Calculated properties

According to PBEsol on r2SCAN+rVV10 geometries, Ruddlesden-Popper Sr2TiO4 ((001) film at +2% biaxial strain, space group I4/mmm, the ideal Ruddlesden-Popper cell's axes a ≤ b) (remark: not checked against measurements) has an avg. Sr Born effective charge (BEC, aa component) of 2.36 e, an average Z*bb(Sr) of 2.36 e, an average dynamical effective charge of strontium in the c direction of 2.74 e, an avg. Ti Born effective charge (BEC, aa component) of 6.80 e, an average Z*bb(Ti) of 6.80 e and an average dynamical effective charge of titanium in the c direction of 5.34 e.
At the PBEsol on r2SCAN+rVV10 geometries level, perovskite SrTiO3 with 1 Sc and 1 Ta both substituting for Ti per 8 formula units (lowest arrangement found, stress-free, space group P1, pseudocubic axes a ≤ b ≤ c) (remark: not checked against measurements; functionals give different space groups) shows an avg. Sr Born effective charge (BEC, aa component) of 2.55 e, an average Z*bb(Sr) of 2.55 e, an average dynamical effective charge of strontium in the c direction of 2.53 e, an avg. Ti Born effective charge (BEC, aa component) of 6.75 e, an average Z*bb(Ti) of 6.77 e and an average dynamical effective charge of titanium in the c direction of 6.53 e.
At the PBEsol on r2SCAN+rVV10 geometries level, a perovskite SrTiO3 supercell of 4 formula units with 1 Sr replaced by Ti and another 1 Sr removed (lowest arrangement found, stress-free, space group P1, pseudocubic axes a ≤ b ≤ c) (remark: not checked against measurements) shows an avg. Sr Born effective charge (BEC, aa component) of 2.54 e, an average Z*bb(Sr) of 2.58 e, an average dynamical effective charge of strontium in the c direction of 2.55 e, an avg. Ti Born effective charge (BEC, aa component) of 5.68 e, an average Z*bb(Ti) of 5.52 e and an average dynamical effective charge of titanium in the c direction of 4.83 e.
According to PBEsol on r2SCAN+rVV10 geometries, a SrTiO3-based perovskite alloy with 1 La on the Sr sublattice and 1 Al on the Ti sublattice per 4 formula units (lowest arrangement found, (001) film at 0% biaxial strain, space group P1, pseudocubic axes a ≤ b) (remark: not checked against measurements; for one orientation of the dopants) has an avg. Sr Born effective charge (BEC, aa component) of 2.59 e, an average Z*bb(Sr) of 2.53 e, an average dynamical effective charge of strontium in the c direction of 2.65 e, an avg. La Born effective charge (BEC, aa component) of 4.12 e, an average Z*bb(La) of 4.38 e and an average dynamical effective charge of lanthanum in the c direction of 4.31 e.
At the PBEsol on r2SCAN+rVV10 geometries level, SrTiO3 with the perovskite structure ((111) film at -1% biaxial strain, space group C2/c, pseudocubic axes a ≤ b ≤ c) (remark: not checked against measurements; its symmetry isn't settled) shows an avg. Sr Born effective charge (BEC, aa component) of 2.53 e, an average Z*bb(Sr) of 2.53 e, an average dynamical effective charge of strontium in the c direction of 2.56 e, an avg. Ti Born effective charge (BEC, aa component) of 7.28 e, an average Z*bb(Ti) of 7.28 e and an average dynamical effective charge of titanium in the c direction of 7.28 e.
At the PBEsol on r2SCAN+rVV10 geometries level, Ruddlesden-Popper Sr3Ti2O7 with 2 Al for Ti and 1 O vacancy in 2 formula units (lowest arrangement found, stress-free, space group Cmmm, the ideal Ruddlesden-Popper cell's axes a ≤ b) (remark: not checked against measurements) shows an avg. Sr Born effective charge (BEC, aa component) of 2.36 e, an average Z*bb(Sr) of 2.36 e, an average dynamical effective charge of strontium in the c direction of 2.72 e, an avg. Ti Born effective charge (BEC, aa component) of 5.33 e, an average Z*bb(Ti) of 5.33 e and an average dynamical effective charge of titanium in the c direction of 5.98 e.
At the PBEsol on r2SCAN+rVV10 geometries level, perovskite SrTiO3 with 3 Y for Sr and 3 Al for Ti in 8 formula units (one quasi-random cell, stress-free, space group P1, pseudocubic axes a ≤ b ≤ c) (remark: not checked against measurements) shows an avg. Sr Born effective charge (BEC, aa component) of 2.57 e, an average Z*bb(Sr) of 2.55 e, an average dynamical effective charge of strontium in the c direction of 2.68 e, an avg. Y Born effective charge (BEC, aa component) of 3.92 e, an average Z*bb(Y) of 4.03 e and an average dynamical effective charge of yttrium in the c direction of 3.85 e.
At the PBEsol on r2SCAN+rVV10 geometries level, Ruddlesden-Popper Sr2ZrO4 ((001) film at -2% biaxial strain, space group Pbca, the ideal Ruddlesden-Popper cell's axes a ≤ b) (remark: not checked against measurements) shows an avg. Sr Born effective charge (BEC, aa component) of 2.35 e, an average Z*bb(Sr) of 2.35 e, an average dynamical effective charge of strontium in the c direction of 2.70 e, an avg. Zr Born effective charge (BEC, aa component) of 5.85 e, an average Z*bb(Zr) of 5.85 e and an average dynamical effective charge of zirconium in the c direction of 4.92 e.
According to PBEsol on r2SCAN+rVV10 geometries, Ruddlesden-Popper Sr5Ti4O13 ((001) film at +0.5% biaxial strain, space group Ccc2, the ideal Ruddlesden-Popper cell's axes a ≤ b) (remark: not checked against measurements; its symmetry isn't settled) has an avg. Sr Born effective charge (BEC, aa component) of 2.48 e, an average Z*bb(Sr) of 2.48 e, an average dynamical effective charge of strontium in the c direction of 2.65 e, an avg. Ti Born effective charge (BEC, aa component) of 7.08 e, an average Z*bb(Ti) of 7.08 e and an average dynamical effective charge of titanium in the c direction of 6.46 e.
At the PBEsol on r2SCAN+rVV10 geometries level, perovskite SrHfO3 with 1 Hf vacancy and 2 O vacancies in 8 formula units (lowest arrangement found, stress-free, space group P1, pseudocubic axes a ≤ b ≤ c) (remark: not checked against measurements) shows an avg. Sr Born effective charge (BEC, aa component) of 2.50 e, an average Z*bb(Sr) of 2.53 e, an average dynamical effective charge of strontium in the c direction of 2.42 e, an avg. Hf Born effective charge (BEC, aa component) of 5.10 e, an average Z*bb(Hf) of 5.03 e and an average dynamical effective charge of hafnium in the c direction of 5.35 e.
At the PBEsol on r2SCAN+rVV10 geometries level, Zr-doped SrTiO3 perovskite (1 Zr replacing Ti per 4 f.u.) ((110) film at +2% biaxial strain, space group P1, pseudocubic axes a ≤ b) (remark: not checked against measurements; for one orientation of the dopants) shows an avg. Sr Born effective charge (BEC, aa component) of 2.50 e, an average Z*bb(Sr) of 2.52 e, an average dynamical effective charge of strontium in the c direction of 2.59 e, an avg. Zr Born effective charge (BEC, aa component) of 6.53 e, an average Z*bb(Zr) of 6.45 e and an average dynamical effective charge of zirconium in the c direction of 6.43 e.
According to PBEsol on r2SCAN+rVV10 geometries, a superlattice of alternating (110) layers of perovskite SrTiO3 and BaZrO3 (1 and 1 cation planes in turn, stress-free, space group Fmm2, pseudocubic axes a ≤ b) (remark: not checked against measurements) has an avg. Sr Born effective charge (BEC, aa component) of 2.60 e, an average Z*bb(Sr) of 2.60 e, an average dynamical effective charge of strontium in the c direction of 2.61 e, an avg. Ba Born effective charge (BEC, aa component) of 2.71 e, an average Z*bb(Ba) of 2.71 e and an average dynamical effective charge of barium in the c direction of 2.79 e.
At the PBEsol on r2SCAN+rVV10 geometries level, a superlattice of alternating (001) layers of perovskite SrTiO3 and SrSnO3 (1 and 1 cation planes in turn, stress-free, space group P1, pseudocubic axes a ≤ b) (remark: not checked against measurements; its symmetry isn't settled) shows an avg. Sr Born effective charge (BEC, aa component) of 2.50 e, an average Z*bb(Sr) of 2.52 e, an average dynamical effective charge of strontium in the c direction of 2.62 e, an avg. Ti Born effective charge (BEC, aa component) of 6.72 e, an average Z*bb(Ti) of 6.74 e and an average dynamical effective charge of titanium in the c direction of 5.77 e.
According to PBEsol on r2SCAN+rVV10 geometries, SrZrO3 with the perovskite structure ((001) film at +1% biaxial strain, space group Pnma, pseudocubic axes a ≤ b) (remark: not checked against measurements) has an avg. Sr Born effective charge (BEC, aa component) of 2.52 e, an average Z*bb(Sr) of 2.52 e, an average dynamical effective charge of strontium in the c direction of 2.43 e, an avg. Zr Born effective charge (BEC, aa component) of 5.91 e, an average Z*bb(Zr) of 5.91 e and an average dynamical effective charge of zirconium in the c direction of 6.00 e.
According to PBEsol on r2SCAN+rVV10 geometries, RP-phase Sr3Ti2O7 with 2 Pb_Sr per 2 f.u. (lowest arrangement found, stress-free, space group P-1, the ideal Ruddlesden-Popper cell's axes a ≤ b) (remark: not checked against measurements) has an avg. Sr Born effective charge (BEC, aa component) of 2.53 e, an average Z*bb(Sr) of 2.55 e, an average dynamical effective charge of strontium in the c direction of 2.65 e, an avg. Pb Born effective charge (BEC, aa component) of 3.27 e, an average Z*bb(Pb) of 3.19 e and an average dynamical effective charge of lead in the c direction of 3.66 e.
At the PBEsol on r2SCAN+rVV10 geometries level, SrHfO3 with the perovskite structure ((110) film at -2% biaxial strain, space group Pnma, pseudocubic axes a ≤ b) (remark: not checked against measurements) shows an avg. Sr Born effective charge (BEC, aa component) of 2.53 e, an average Z*bb(Sr) of 2.53 e, an average dynamical effective charge of strontium in the c direction of 2.45 e, an avg. Hf Born effective charge (BEC, aa component) of 5.68 e, an average Z*bb(Hf) of 5.68 e and an average dynamical effective charge of hafnium in the c direction of 5.79 e.
At the PBEsol on r2SCAN+rVV10 geometries level, RP-phase Sr2TiO4 with 1 Pb_Sr per 4 f.u. (stress-free, space group Cm, the ideal Ruddlesden-Popper cell's axes a ≤ b) (remark: not checked against measurements) shows an avg. Sr Born effective charge (BEC, aa component) of 2.39 e, an average Z*bb(Sr) of 2.40 e, an average dynamical effective charge of strontium in the c direction of 2.74 e, an avg. Pb Born effective charge (BEC, aa component) of 3.33 e, an average Z*bb(Pb) of 3.18 e and an average dynamical effective charge of lead in the c direction of 3.51 e.
According to PBEsol on r2SCAN+rVV10 geometries, perovskite SrTiO3 with 1 Ge for Ti in 4 formula units (stress-free, space group P4/m, pseudocubic axes a ≤ b ≤ c) (remark: not checked against measurements) has an avg. Sr Born effective charge (BEC, aa component) of 2.56 e, an average Z*bb(Sr) of 2.56 e, an average dynamical effective charge of strontium in the c direction of 2.57 e, an avg. Ge Born effective charge (BEC, aa component) of 5.37 e, an average Z*bb(Ge) of 5.37 e and an average dynamical effective charge of germanium in the c direction of 5.34 e.
At the PBEsol on r2SCAN+rVV10 geometries level, a SrTiO3-based perovskite alloy with 1 Nb on the Ti sublattice and 1 N on the O sublattice per 8 formula units (lowest arrangement found, stress-free, space group P1, pseudocubic axes a ≤ b ≤ c) (remark: not checked against measurements) shows an avg. Sr Born effective charge (BEC, aa component) of 2.53 e, an average Z*bb(Sr) of 2.53 e, an average dynamical effective charge of strontium in the c direction of 2.58 e, an avg. Ti Born effective charge (BEC, aa component) of 7.01 e, an average Z*bb(Ti) of 7.08 e and an average dynamical effective charge of titanium in the c direction of 6.65 e.
According to PBEsol on r2SCAN+rVV10 geometries, a superlattice of alternating (111) layers of perovskite SrTiO3 and BaZrO3 (3 and 1 cation planes in turn, stress-free, space group R3, pseudocubic axes a ≤ b ≤ c) (remark: not checked against measurements) has an avg. Sr Born effective charge (BEC, aa component) of 2.55 e, an average Z*bb(Sr) of 2.55 e, an average dynamical effective charge of strontium in the c direction of 2.55 e, an avg. Ba Born effective charge (BEC, aa component) of 2.75 e, an average Z*bb(Ba) of 2.75 e and an average dynamical effective charge of barium in the c direction of 2.75 e.
At the PBEsol on r2SCAN+rVV10 geometries level, SrSnO3 with the perovskite structure ((111) film at -2% biaxial strain, space group P21/c, pseudocubic axes a ≤ b ≤ c) (remark: not checked against measurements) shows an avg. Sr Born effective charge (BEC, aa component) of 2.50 e, an average Z*bb(Sr) of 2.54 e, an average dynamical effective charge of strontium in the c direction of 2.54 e, an avg. Sn Born effective charge (BEC, aa component) of 4.27 e, an average Z*bb(Sn) of 4.26 e and an average dynamical effective charge of tin in the c direction of 4.26 e.
According to PBEsol on r2SCAN+rVV10 geometries, a superlattice of alternating (111) layers of perovskite SrTiO3 and SrHfO3 (3 and 1 cation planes in turn, stress-free, space group P-1, pseudocubic axes a ≤ b ≤ c) (remark: not checked against measurements) has an avg. Sr Born effective charge (BEC, aa component) of 2.50 e, an average Z*bb(Sr) of 2.50 e, an average dynamical effective charge of strontium in the c direction of 2.59 e, an avg. Ti Born effective charge (BEC, aa component) of 6.93 e, an average Z*bb(Ti) of 6.86 e and an average dynamical effective charge of titanium in the c direction of 6.88 e.
At the PBEsol on r2SCAN+rVV10 geometries level, perovskite SrTiO3 with 1 Hf for Ti in 4 formula units ((001) film at 0% biaxial strain, space group P1, pseudocubic axes a ≤ b) (remark: not checked against measurements; for one orientation of the dopants) shows an avg. Sr Born effective charge (BEC, aa component) of 2.51 e, an average Z*bb(Sr) of 2.52 e, an average dynamical effective charge of strontium in the c direction of 2.60 e, an avg. Hf Born effective charge (BEC, aa component) of 6.38 e, an average Z*bb(Hf) of 6.38 e and an average dynamical effective charge of hafnium in the c direction of 6.48 e.
According to PBEsol on r2SCAN+rVV10 geometries, Ruddlesden-Popper Sr5Ti4O13 ((001) film clamped to the lattice of SrRuO3, space group Ccc2, the ideal Ruddlesden-Popper cell's axes a ≤ b) (remark: not checked against measurements; its symmetry isn't settled) has an avg. Sr Born effective charge (BEC, aa component) of 2.48 e, an average Z*bb(Sr) of 2.48 e, an average dynamical effective charge of strontium in the c direction of 2.65 e, an avg. Ti Born effective charge (BEC, aa component) of 7.11 e, an average Z*bb(Ti) of 7.11 e and an average dynamical effective charge of titanium in the c direction of 6.46 e.